InAl3P4 (P-43m), substitutional Hf impurity at the Al site (Hf_Al), ordered alloy by DD-RSH-CAM => nearest-neighbour distance dNN of Hf (neighbour: P), charge +1 2.52 Å, off-center displacement of Hf (charge state +1) 0.01 Å, nearest-neighbour distance dNN of Hf (neighbour: P), charge 0 2.53 Å, off-center displacement of Hf (charge state 0) 0.01 Å